DFT results

r²SCAN+U+rVV10 gives CuRh2O6 [Pnnm] a bulk modulus B0 of 194 GPa.
r²SCAN gives the (120) surface of Nb3Al [P42/n] a surface energy σ of 2.1 J/m2.
r²SCAN gives Nb₆Al₆MgO₁₈ [R3̄] a calculated energy gap of 1.7 eV.
r²SCAN gives HfMoMn [Imma] an E_form of -0.1 eV/atom.
r²SCAN gives Pt₃Fe₁₃ [Amm2] a calculated energy gap of 0.0 eV.
r²SCAN predicts that the (104) surface of ThMn2GaGe [I4mm] has a surface energy σ of 1.4 J/m2.
r²SCAN gives a TcVO₃(112̄3) slab [R3c] a surface energy σ of 1.8 J/m2.
r²SCAN+rVV10 predicts that RuBi₂O₅ [C2/c] has a volume of 13 Å3/atom.